DFT results

crystal; symmetry; case; method; strain at the best simple match to GaN(0001) [%]; strain at the best match to GaN(0001) that keeps its symmetry [%]; strain at the best simple match to GaN(0001) that keeps its symmetry [%]; smallest cell that fits GaN(0001) within 2% [Å²]
calcium scandate (CaSc₂O₄); Fd3̄m, no. 227; substrate: GaN(0001); DFT (r2SCAN); 0.7; 0.7; 0.7; 35